First-principles data

As1 Li1 Na2 Se4 (I$\bar{4}$, #82) by DFT-r2SCAN -> strong-absorption onset (α = 10 μm⁻¹) 2.501 eV, reflectivity R(λ = 589 nm) 21.98 %, RI at 589 nm 2.761, extinction coefficient k at 589 nm 0.099, RI at 193 nm 1.850, extinction coefficient k at 193 nm 1.421
Ag2 Ga1 Ge1 In1 O6 (C2, #5) by mBEEF -> strong-absorption onset (α = 10 μm⁻¹) 3.941 eV, reflectivity R(λ = 589 nm) 12.40 %, RI at 589 nm 2.087, extinction coefficient k at 589 nm 0.002, RI at 193 nm 1.766, extinction coefficient k at 193 nm 0.940
K1 P1 Sr1 (P4/nmm, #129) by DFT-r2SCAN -> strong-absorption onset (α = 10 μm⁻¹) 2.406 eV, reflectivity R(λ = 589 nm) 24.72 %, RI at 589 nm 2.966, extinction coefficient k at 589 nm 0.177, RI at 193 nm 0.769, extinction coefficient k at 193 nm 1.236
Lu1 O4 Sb1 (I4$_1$/amd, #141) by SCAN -> strong-absorption onset (α = 10 μm⁻¹) 3.799 eV, reflectivity R(λ = 589 nm) 12.71 %, RI at 589 nm 2.108, extinction coefficient k at 589 nm 0.000, RI at 193 nm 2.273, extinction coefficient k at 193 nm 0.396
Bi4 Ir4 S3 Te1 (R3, #146) by DFT-PBEsol -> strong-absorption onset (α = 10 μm⁻¹) 1.135 eV, reflectivity R(λ = 589 nm) 54.07 %, RI at 589 nm 4.597, extinction coefficient k at 589 nm 2.951, RI at 193 nm 1.509, extinction coefficient k at 193 nm 2.445
cyclohexasulfur (elemental sulfur), -2.25% biaxial strain in the (11-20) plane by rev-vdW-DF2 -> strong-absorption onset (α = 10 μm⁻¹) 2.583 eV, reflectivity R(λ = 589 nm) 29.44 %, RI at 589 nm 3.369, extinction coefficient k at 589 nm 0.091, RI at 193 nm 1.757, extinction coefficient k at 193 nm 0.619 [experimental value: unstrained S (orthorhombic, Fddd): refractive index = 2.04 (at 589 nm)]
SrPbMgH6 (P3m1), +2.4% shear strain between [0001] and [1-100] by SCAN0 -> strong-absorption onset (α = 10 μm⁻¹) 4.438 eV, reflectivity R(λ = 589 nm) 17.20 %, RI at 589 nm 2.418, extinction coefficient k at 589 nm 0.000, RI at 193 nm 1.995, extinction coefficient k at 193 nm 2.132
Bi1 O6 Sb1 Zn2 (R$\bar{3}$, #148) by DFT-r2SCAN -> strong-absorption onset (α = 10 μm⁻¹) 3.532 eV, reflectivity R(λ = 589 nm) 14.87 %, RI at 589 nm 2.255, extinction coefficient k at 589 nm 0.000, RI at 193 nm 2.087, extinction coefficient k at 193 nm 1.177
Ba5 Bi2 O1 Se1 (P4/mmm, #123) by DFT (LDA) -> strong-absorption onset (α = 10 μm⁻¹) 1.319 eV, reflectivity R(λ = 589 nm) 31.54 %, RI at 589 nm 2.991, extinction coefficient k at 589 nm 1.244, RI at 193 nm 0.952, extinction coefficient k at 193 nm 1.590
Cl3 Si1 (R$\bar{3}$, #148), at 1 GPa by rev-vdW-DF2 -> strong-absorption onset (α = 10 μm⁻¹) 5.096 eV, reflectivity R(λ = 589 nm) 9.843 %, RI at 589 nm 1.914, extinction coefficient k at 589 nm 0.000, RI at 193 nm 2.262, extinction coefficient k at 193 nm 0.469
silver disilicate (P2/c, #13), +3% uniaxial strain along [010] by GW (G0W0@PBEsol) -> strong-absorption onset (α = 10 μm⁻¹) 2.631 eV, reflectivity R(λ = 589 nm) 17.52 %, RI at 589 nm 2.433, extinction coefficient k at 589 nm 0.121, RI at 193 nm 2.031, extinction coefficient k at 193 nm 0.840
CdGeZn2O4 (P2/m), on the lattice of CdSnZn2O4 by DFT-PBEsol -> strong-absorption onset (α = 10 μm⁻¹) 2.213 eV, reflectivity R(λ = 589 nm) 27.72 %, RI at 589 nm 3.171, extinction coefficient k at 589 nm 0.390, RI at 193 nm 1.909, extinction coefficient k at 193 nm 1.237